With r2SCAN on HSE06 geometries, we obtain for the Si–La complex (Si_{Hf}–La_{Hf}) in monoclinic HfO2 [#14] (charge 0, spin 1/2, about C1 symmetry, nucleus: O with 1 O at 2.10 Å and 3 Hf at 2.11 to 2.17 Å, with the most spin) (remark: a lower, rearranged state exists) a quadrupole coupling eQVzz/h of ¹⁷O of -6.96 MHz and a net spin on the atom (in its Voronoi cell) of 0.510 electrons.
With PBEsol on HSE06 geometries, we obtain for the vacancy–vacancy complex (Va_{O}–Va_{O}) in zircon-type O4SiZr (charge +1, spin 1/2, about C2v symmetry, nucleus: O with 1 Si at 1.65 Å and 2 Zr at 2.12 to 2.25 Å, 3.85 Å from the atom with the most spin, mean of 2 alike) (remark: the sign means little, as η is near 1) a quadrupole coupling eQVzz/h of ¹⁷O of 2.98 MHz.
With r2SCAN on HSE06 geometries, we obtain for the vacancy–Ag complex (Va_{O}–Ag_{Zn}) in OZn (charge +2, spin 1/2, about Cs symmetry, nucleus: O with 4 Zn at 1.96 to 1.97 Å, 5.19 Å from the atom with the most spin) a quadrupole coupling eQVzz/h of ¹⁷O of -0.70 MHz and a net spin on the atom (in its Voronoi cell) of 0.016 electrons.
Calculations on S at the O position (S_{O}) in α-Al2O3 [#167] (charge +1, spin 1/2, about C2 symmetry, nucleus: O with 4 Al at 1.83 to 1.98 Å, 2.91 Å from the atom with the most spin, mean of 2 alike) with DD-PBE0 on HSE06 geometries (remark: this charge is never the stable one; the sign means little, as η is near 1) yield a quadrupole coupling eQVzz/h of ¹⁷O of 2.43 MHz.
With r2SCAN on HSE06 geometries, we obtain for F on O's site next to a vacancy of O in hexagonal La2O3 [P-3m1] (charge -2, spin 3/2, on the O site with 6 La at a mean 2.73 Å and the O site with 4 La at a mean 2.39 Å, about Cs symmetry, nucleus: O with 4 La at 2.30 to 2.48 Å, 4.63 Å from the atom with the most spin) (remark: the ground state is unsure) a quadrupole coupling eQVzz/h of ¹⁷O of -1.20 MHz and a net spin on the atom (in its Voronoi cell) of 0.117 electrons.
With r2SCAN on HSE06 geometries, we obtain for the Si–La complex (Si_{Zr}–La_{Zr}) in monoclinic O2Zr [#14] (charge 0, spin 1/2, about C1 symmetry, nucleus: O with 1 Si at 1.69 Å, 1 Zr at 2.20 Å and 1 La at 2.55 Å, 2.13 Å from the atom with the most spin) (remark: a lower, rearranged state exists) a quadrupole coupling eQVzz/h of ¹⁷O of 4.97 MHz and a net spin on the atom (in its Voronoi cell) of 0.262 electrons.
Calculations on the Y–N complex (Y_{Ti}–N_{O}) in anatase O2Ti (charge +1, spin 1/2, about Cs symmetry, nucleus: O with 1 N at 1.34 Å and 3 Ti at 2.03 to 2.66 Å, 1.34 Å from the atom with the most spin) with r2SCAN on HSE06 geometries yield a quadrupole coupling eQVzz/h of ¹⁷O of -10.4 MHz and a net spin on the atom (in its Voronoi cell) of 0.286 electrons.
With PBEsol on HSE06 geometries, we obtain for the Na–Na complex (Na_{Sr}–Na_{Sr}) in tetragonal O3SrTi (charge -1, spin 1/2, about C1 symmetry, nucleus: O with 2 Ti at 1.90 to 1.98 Å and 2 Sr at 2.69 to 2.73 Å, 2.72 Å from the atom with the most spin, mean of 2 alike) (remark: this charge is never the stable one; some of the distortion may be the host's own; the sign means little, as η is near 1) a quadrupole coupling eQVzz/h of ¹⁷O of -1.10 MHz.